Calculated properties

NiAs-type MoN (space group #194) (-0.5% biaxial strain in the (0001) plane) was studied in GGA-PBEsol, where its ε_zz (z normal to the (0001) plane) equals 0.305 %. Within r2SCAN meta-GGA, tetragonal Cd₂ZrTiO₄S₂ (space group #107) is found to have an electron effective mass m* of 0.38 m_e. tetragonal YGa₂AlN₄ (space group #111) was studied in DFT-LDA (remark: doubtful: it includes the strain energy of another functional's geometry), where its ΔH_f equals -1.14 eV per atom. Within GGA-PBEsol, monoclinic GeSi₂O₆ (space group #5) is found to have a computed E_g of 4.69 eV.